Within DFT-PBEsol, the band of the O-H stretch of weakly hydrogen-bonded OH bonded to Si (one mode per cell) at the reacting site after the step O-Hf(OMe)3* + H2S → O-Hf(OMe)2(SH)* + MeOH (earlier: Hf(OMe)4 monomer binds at O-H and loses OMe as MeOH) on Q³ α-cristobalite SiO2(101) surface (4.9 SiOH nm⁻²) (lateral cell size 1.6 nm²) (remark: the product may have lower forms) is found to have a bond length averaged over the stretching bonds of 0.988 Å.